DFT results

DFT (PBE) predicts that a sheet of Ge3Bi3SbAs2Se12 (remark: doubtful) has an E_vac − EF of 4.87 eV.
DFT (PBE) gives neutral antisite aluminum on the scandium sublattice in tetragonal ordered Sc0.5Al0.25Ga0.25N (P4/mmm) (32-atom cell, from the pure elements) a formation energy E_f of 1.19 eV.